Simulation summary

Task: estimate the r2SCAN ΔSCF on r2SCAN+rVV10 geometries result for an Al atom (bonded to 3 Cl, and to O of the surface) of intact adsorbed AlCl3 on AlN(10-10) with 1 ML of OH on Al and 1 ML of H on N (1 ML = one per top-layer atom of that element) (coverage 1.08 per nm²) (remark: its lab check passed, but had no case like this; the surface is metastable, as it has a lower form; its calibration, in a metal, may not carry over; a bond of the surface opens).
Answer: EB(Al 2p3/2) (adsorbate-free surface E_vac = 0, calibrated to one experimental line) 79.01 eV

Task: estimate the r2SCAN ΔSCF on r2SCAN+rVV10 geometries result for a surface Al atom (bonded to 8 Al, and to C of the adsorbate; 0.2 Å above the adsorbate-free surface's top heavy atom; one of 2 alike) beside the adsorbed product of the step Me* → CH2* + H* (earlier: Me is adsorbed alone) on bare Al(111) (coverage 0.91 per nm²) (remark: its lab check passed, but had no case like this; the product may have lower forms).
Answer: BE(Al 2p3/2) relative to the Fermi edge with single-line experimental calibration 72.66 eV, Al 2p3/2 binding energy shift relative to the substrate peak 0.01 eV, initial-state part of BE(Al 2p3/2) − BE(substrate Al 2p3/2) -0.11 eV and final-state (screening) contribution to the Al 2p3/2 binding energy shift from the substrate line 0.12 eV

Task: estimate the HSE06 ΔSCF on r2SCAN+rVV10 geometries result for an Al atom (bonded to 3 C, and to O of the surface) of intact adsorbed AlMe3 on F/a-HfO2 at 6.7 F atoms nm⁻² (coverage 0.84 per nm²) (remark: its lab check passed, but had no case like this; one small patch, and a learned potential made the glass; the surface is metastable, as it has a lower form; its calibration, in a metal, may not carry over).
Answer: EB(Al 2p3/2) (adsorbate-free surface E_vac = 0, calibrated to one experimental line) 78.23 eV

Task: estimate the HSE06 ΔSCF on r2SCAN+rVV10 geometries result for a surface Al atom (bonded to 4 O and F, and to O of the adsorbate; 1.9 Å below the adsorbate-free surface's top heavy atom) beside intact adsorbed CO2 on F/a-Al2O3 at 7.2 F atoms nm⁻² (coverage 0.90 per nm²) (remark: its lab check passed, but had no case like this; one small patch, and a learned potential made the glass; the surface is metastable, as it has a lower form; its calibration, in a metal, may not carry over).
Answer: EB(Al 2p3/2) (adsorbate-free surface E_vac = 0, calibrated to one experimental line) 82.14 eV